{"compound": "H-terminated Si(001)-(2×1)", "system": "band of the Ge-B stretch of BH2 bonded to two Ge (mixed with the skeletal bend at GeH bonded to B, Ge and two Si; the higher in wavenumber of 2 such; one mode per cell) at the reacting site after the step BH3(g) + H* → BH2* + H2(g) (at a surface Ge atom next to Ge), in-plane cell area of 2.4 nm²", "method": "rev-vdW-DF2", "remark": "the product may have lower forms", "mean length of the bonds involved in the stretch [angstrom]": 2.000}
{"compound": "NH₂-terminated α-cristobalite SiO₂(101) (4.9 NH₂/nm²)", "system": "band of the N-C stretch of CH3 bonded to N (mixed with the C-C stretch of CH3 bonded to C; the lower in wavenumber of 2 such; one mode per cell) at the reacting site after the step N-H* + Hf(NEtMe)4 → N-Hf(NEtMe)3* + HNEtMe, in-plane cell area of 1.6 nm²", "method": "r2SCAN+rVV10", "remark": "one of several forms of this termination; the product may have lower forms", "mean length of the bonds involved in the stretch [angstrom]": 1.453, "Cartesian IFC between the bonded atoms in the bond direction [eV/Å²]": 19.5, "fraction of the band's vibrational character from the assigned motion [%]": 26}
{"compound": "β-Si₃N₄(0001) with NH₂ and NH coverages of 6.0 and 6.0 nm⁻²", "system": "band of the N-H stretch of hydrogen-bonded NH bonded to two Si (2 modes per cell) at the reacting site after the step N-H* + SiMe2(NMe2)2 → N-SiMe(NMe2)2* + CH4, in-plane cell area of 1.5 nm²", "method": "DFT-PBEsol", "remark": "the product may have lower forms", "mean length of the bonds involved in the stretch [angstrom]": 1.043}